First-principles data

Formula, Space group, Case, Theory, Remark, Result
α-cristobalite SiO2(101) with 4.9 OCH3 per nm², -, "surface O atom (bonded to Si, and to Al of the adsorbate; 1.5 Å below the adsorbate-free surface's top heavy atom) beside reacted AlCl3 (split into AlCl2 (on O) and CH3Cl (with CH3 from the slab, with no bond to the surface)), coverage 0.61 per nm²", HSE06 ΔSCF on r2SCAN+rVV10 geometries, "its lab check passed, but had no case like this; other products may be lower", "core-level O 1s binding energy (from the vacuum level of the adsorbate-free surface, calibrated to one measured line) 535.93 eV; core-level O 1s binding-energy shift (relative to the substrate's own line) -0.87 eV"
monoclinic HfO2, #14, "W(Hf)-Zr(Hf), charge 0, spin 1, about C1 symmetry, nucleus: W with 7 O at 2.02 to 2.20 Å, part of the defect and with the most spin", r2SCAN on HSE06 geometries, -, net spin on the atom (in its Voronoi cell) 1.470 electrons